{"compound": "Bi3RuMn2O9", "space_group": "C2/m", "method": "DFT (r2SCAN)", "mass density [g/cm³]": 8.775, "⟨dNN⟩ [angstrom]": 2.031, "unit cell dimension a [angstrom]": 5.684, "b [angstrom]": 5.521, "cell parameter along the c axis [angstrom]": 11.84, "lattice angle β of the conventional cell [deg]": 90.09}
{"compound": "CaS2Sn", "space_group": "P4/nmm, No. 129", "system": "initially P21/m", "method": "vdW-DF-cx", "stiffness matrix element C33 [GPa]": 135.2, "stiffness matrix element C44 [GPa]": 18.40, "ν_VRH": 0.260, "polycrystalline longitudinal sound velocity [km s⁻¹]": 5.136, "vt (polycrystal) [km s⁻¹]": 2.924, "θD from elastic constants [K]": 335.8}
{"compound": "AgAs2K4Rb", "space_group": "R-3m, No. 166", "method": "hybrid DFT (HSE06)", "computed lowest direct bandgap [eV]": 1.478}
{"compound": "BaF6Ru", "space_group": "R-3m, No. 166", "method": "DFT (r2SCAN)", "largest on-site spin moment [Bohr magnetons]": 1.628}